Computed values

Crystal  Space group  Case  Theory  Computed photon energy of the first bright exciton (counted from G0W0's gap) [eV]
Br5Cs2NbO  I4mm  gap: G0W0  the Bethe-Salpeter equation (on r2SCAN's bands, from G0W0's gap)  3.06
BeF2Li2O  R3m  gap: G0W0  the Bethe-Salpeter equation (on r2SCAN's bands, from G0W0's gap)  10.25